Computed values

Compound  Space group  System  Functional  Remark  Mean electron mass [m_e]
C6H6S6  P21/c  -  rVV10  -  1.41
K2TlPO4  Imm2  +0.75% biaxial strain in the (001) plane  GGA-PBEsol  doubtful  0.96
magnesium scandium aluminum oxide (Mg4ScAlO7)  P63/mmc  -  r²SCAN  -  0.46
rhombohedral potassium niobium oxide  -  +1.5% [11-20]/[1-100] shear strain  r²SCAN  -  0.71
lead magnesium tin sulfide (PbMgSnS3)  P3m1  -  MS0  -  0.32
C2H8MgN2O4S2  P21/c  under 2 GPa pressure  r²SCAN+D3(BJ)  -  1.63
C2H6Hg  P21/c  -  HSE06+D3(BJ)  doubtful  1.05
lithium manganese tin selenide (Li2MnSnSe4)  I-4  -1.5% isotropic strain within the (110) plane  r²SCAN  -  0.68